First-principles data

Crystal  Symmetry  Theory  Formation energy per atom [eV per atom]
CaAcZn2  Fm-3m, #225  r2SCAN  -0.28